{"formula": "V6RuPd", "sg": "Pm-3", "case": "neutral Ru vacancy, 32-atom cell, from the pure elements", "xc": "r²SCAN", "ΔE_f [eV]": 4.64}
{"formula": "Re3P4", "sg": "P-1", "case": "neutral P vacancy (next to 1 P and 4 Re), 35-atom cell, Re-rich", "xc": "PET-OMat-S (machine-learned potential)", "ΔE_f [eV]": 2.27}
{"formula": "monoclinic NbW₂Mo₈", "sg": "C2/m", "case": "neutral C in an interstitial position (Cᵢ), 33-atom simulation cell, with respect to the elemental phases", "xc": "PET-MAD-S 1.6 (machine-learned potential)", "ΔE_f [eV]": 1.11}
{"formula": "B2 YAg", "case": "neutral antisite Y on the Ag sublattice (YAg), supercell size: 32 atoms, chemical potential limit: Ag-rich", "xc": "r²SCAN", "ΔE_f [eV]": 2.64}
{"formula": "tetragonal In₂AlTe₄", "sg": "I-42m", "case": "neutral Al self-interstitial (Alᵢ), 28-atom simulation cell, with respect to the elemental phases", "xc": "HSE06", "remark": "doubtful: it includes the strain energy of another functional's geometry", "ΔE_f [eV]": 1.03}
{"formula": "ZrCo2Zn", "sg": "P4/mmm", "case": "neutral Zr-on-Zn antisite, 32-atom cell, from the pure elements", "xc": "OFR2", "remark": "doubtful: it includes the strain energy of another functional's geometry", "ΔE_f [eV]": 0.22}
{"formula": "tetragonal SrPd₃Si", "sg": "P4/nmm", "case": "neutral vacant Pd site (VPd) (9-fold site), 40-atom simulation cell, with respect to the elemental phases", "xc": "r²SCAN", "ΔE_f [eV]": 1.32}
{"formula": "Au7AgIn6Sn2", "sg": "Pmm2", "case": "neutral Ag-on-Sn antisite (next to 2 Ag and 5 Au), 32-atom cell, from the pure elements", "xc": "r²SCAN", "remark": "doubtful", "ΔE_f [eV]": 0.22}
{"formula": "rhombohedral GaAl₆P₄As₃", "sg": "R3m", "case": "neutral vacant As site (VAs) (site 1 of 3), 42-atom simulation cell, with respect to the elemental phases", "xc": "r²SCAN", "ΔE_f [eV]": 4.42}
{"formula": "rhombohedral ordered Hf₀.₇₅Zr₀.₂₅Co", "sg": "R-3m", "case": "neutral antisite Co on the Hf sublattice (CoHf) (site 2 of 2), 32-atom simulation cell, with respect to the elemental phases", "xc": "MACE-MPA-0 (machine-learned potential)", "ΔE_f [eV]": 1.12}
{"formula": "orthorhombic MgZr₃", "sg": "Pmmn", "case": "neutral vacant Mg site (VMg), supercell size: 32 atoms, chemical potential limit: Mg-rich", "xc": "r²SCAN-L", "remark": "doubtful: it includes the strain energy of another functional's geometry", "ΔE_f [eV]": 2.53}
{"formula": "Mo8Ru", "sg": "I4/mmm", "case": "neutral Ru-on-Mo antisite (next to 8 Mo), 27-atom cell, Ru-rich", "xc": "GGA-PBEsol", "ΔE_f [eV]": 0.76}
{"formula": "monoclinic InGa₅AlSb₇", "sg": "Cm", "case": "neutral vacant Sb site (VSb) (site 6 of 7), 28-atom simulation cell, with respect to the elemental phases", "xc": "GGA-PBEsol", "ΔE_f [eV]": 2.61}
{"formula": "orthorhombic TaCl₃Br", "sg": "Immm", "case": "neutral vacant Cl site (VCl) (1-fold site), 30-atom simulation cell, with respect to the elemental phases", "xc": "r²SCAN+D3(BJ)", "ΔE_f [eV]": 3.04}
{"formula": "IrSn4", "sg": "C2/m", "case": "neutral H interstitial, 30-atom cell, Ir-rich", "xc": "GGA-PBEsol", "ΔE_f [eV]": 0.40}
{"formula": "As10Te3", "sg": "R-3m", "case": "neutral As interstitial, 52-atom cell, As-rich", "xc": "MS-B86bl", "remark": "doubtful: it includes the strain energy of another functional's geometry", "ΔE_f [eV]": 1.73}
{"formula": "MgTiFe4", "sg": "F-43m", "case": "neutral Ti-on-Mg antisite, 24-atom cell, from the pure elements", "xc": "PET-OMat-S (machine-learned potential)", "ΔE_f [eV]": -0.92}
{"formula": "Ba2FeTaO6", "sg": "P4/mmm", "case": "neutral Fe-on-Ba antisite, 30-atom cell, from the pure elements", "xc": "HSE06", "remark": "not the ground state; doubtful: it includes the strain energy of another functional's geometry", "ΔE_f [eV]": 4.01}
{"formula": "triclinic HSbS₂", "sg": "P-1", "case": "neutral vacant Sb site (VSb), 32-atom simulation cell, with respect to the elemental phases", "xc": "rVV10", "ΔE_f [eV]": 2.78}
{"formula": "YFe2GeP", "sg": "I4mm", "case": "neutral Y vacancy, 25-atom cell, from the pure elements", "xc": "HSE06", "remark": "doubtful: it includes the strain energy of another functional's geometry", "ΔE_f [eV]": 5.26}
{"formula": "Hf3MoC2Si2", "sg": "P3m1", "case": "neutral Hf vacancy (site 3 of 3), 32-atom cell, from the pure elements", "xc": "HSE06", "remark": "doubtful: it includes the strain energy of another functional's geometry", "ΔE_f [eV]": 5.07}
{"formula": "BaPtIrGe2", "sg": "I-4m2", "case": "neutral Pt-on-Ir antisite, 25-atom cell, from the pure elements", "xc": "GGA-PBEsol", "ΔE_f [eV]": -0.17}
{"formula": "monoclinic Au₃Cu₈", "sg": "C2/m", "case": "neutral vacant Cu site (VCu) (site 3 of 4), supercell size: 33 atoms, chemical potential limit: Au-rich", "xc": "vdW-DF2", "remark": "doubtful: it includes the strain energy of another functional's geometry", "ΔE_f [eV]": -0.17}
{"formula": "monoclinic ordered AlAs₀.₅Sb₀.₅", "sg": "Cm", "case": "neutral vacant Al site (VAl) (next to 1 Al, 2 As and 4 Sb), 32-atom simulation cell, with respect to the elemental phases", "xc": "GGA-PBEsol", "ΔE_f [eV]": 0.74}